{"compound": "interstitial H in amorphous In-Ga-Sn-Zn oxide (In:Ga:Sn:Zn = 2:1:1:2)", "method": "DFT (r2SCAN)", "remark": "a learned potential made the glass; not checked against measurements; some of its traps are shallow in r2SCAN, and may ionise in a larger cell", "SD over sites of E(OH beside 2 trapped e⁻) − E(hydride) at q = -1 [eV]": 0.41}